First-principles data

amorphous Ti₃₈B₂₅N₃₇ with one Ti atom replaced by Nb, avg. over sites
functional: DFT (r2SCAN)
remark: not checked against measurements; a learned potential made the glass
ΔE_sub, reference: bulk Nb, bulk Ti: 1.16 eV